{"compound": "freestanding Hf0.5Zr0.5O2 membrane with (001) faces and 8 cation layers, derived from the polar oIII polymorph (Pca2_1)", "system": "polar axis c, Hf and Zr in alternate planes, with 1 × (F⁻ added on the positive face and O replaced by F on the negative face) per 26 Å² cell", "method": "r2SCAN+rVV10", "remark": "not checked against measurements", "change from the bulk in the spacing between cation layers 1 and 2 (counted from the polarization's positive face) [%]": -5.4, "change from the bulk in the spacing between cation layers 2 and 3 (counted from the polarization's positive face) [%]": -0.8, "change from the bulk in the spacing between cation layers 3 and 4 (counted from the polarization's positive face) [%]": -0.5, "change from the bulk in the spacing between cation layers 4 and 5 (counted from the polarization's positive face) [%]": -0.1, "change from the bulk in the spacing between cation layers 5 and 6 (counted from the polarization's positive face) [%]": -0.2, "change from the bulk in the spacing between cation layers 6 and 7 (counted from the polarization's positive face) [%]": 0.5}
{"compound": "free-standing ZrO2 slab (parent phase: non-polar orthorhombic Pbcn, orientation: (100), cation layers: 5)", "system": "indexed on a 5.0 × 5.6 × 5.2 Å cell, bare", "method": "r2SCAN+rVV10", "remark": "this method missed its lab check; the Pbcn crystal isn't quite a minimum; it may have no barrier to the lower form; only metastable", "change from the bulk in the spacing between cation layers 1 and 2 (counted from the surface, mean of both faces) [%]": -10.4, "change from the bulk in the spacing between cation layers 2 and 3 (counted from the surface, mean of both faces) [%]": 2.9}
{"compound": "unsupported 6-cation-layer HfO2 (110) slab cleaved from the tetragonal P42/nmc phase", "system": "indexed on a 3.6 × 3.6 × 5.2 Å cell, with 2 × (O replaced by 2 F) on each face per 26 Å² cell", "method": "r2SCAN+rVV10", "remark": "not checked against measurements; it may have no barrier to the lower form; only metastable", "change from the bulk in the spacing between cation layers 1 and 2 (counted from the surface, mean of both faces) [%]": 5.8, "change from the bulk in the spacing between cation layers 2 and 3 (counted from the surface, mean of both faces) [%]": -1.9, "change from the bulk in the spacing between cation layers 3 and 4 (counted from the surface, mean of both faces) [%]": 0.5}
{"compound": "freestanding (100)-oriented film of rocksalt MgO (Fm-3m, 8 cation layers thick)", "system": "2×2 cell, with 1 H2O taken up on each face per 35 Å² cell", "method": "r2SCAN+rVV10", "remark": "not checked against measurements", "change from the bulk in the spacing between cation layers 1 and 2 (counted from the surface, mean of both faces) [%]": -0.6, "change from the bulk in the spacing between cation layers 2 and 3 (counted from the surface, mean of both faces) [%]": 0.3, "change from the bulk in the spacing between cation layers 3 and 4 (counted from the surface, mean of both faces) [%]": -0.1, "change from the bulk in the spacing between cation layers 4 and 5 (counted from the surface, mean of both faces) [%]": 0.1}
{"compound": "freestanding (110)-oriented film of rocksalt ZnO (Fm-3m, 7 cation layers thick)", "system": "bare", "method": "r2SCAN+rVV10", "remark": "this method missed its lab check; it may have no barrier to the lower form; only metastable", "change from the bulk in the spacing between cation layers 1 and 2 (counted from the surface, mean of both faces) [%]": -13.9, "change from the bulk in the spacing between cation layers 2 and 3 (counted from the surface, mean of both faces) [%]": 7.8, "change from the bulk in the spacing between cation layers 3 and 4 (counted from the surface, mean of both faces) [%]": -1.8}
{"compound": "unsupported 5-cation-layer slab model of the brookite TiO2 (100) surface", "system": "indexed on a 9.2 × 5.4 × 5.1 Å cell, bare", "method": "r2SCAN+rVV10", "remark": "this method missed its lab check", "change from the bulk in the spacing between cation layers 1 and 2 (counted from the face with the higher vacuum level) [%]": -0.7, "change from the bulk in the spacing between cation layers 2 and 3 (counted from the face with the higher vacuum level) [%]": -1.4, "change from the bulk in the spacing between cation layers 3 and 4 (counted from the face with the higher vacuum level) [%]": 0.0, "change from the bulk in the spacing between cation layers 4 and 5 (counted from the face with the higher vacuum level) [%]": -3.7}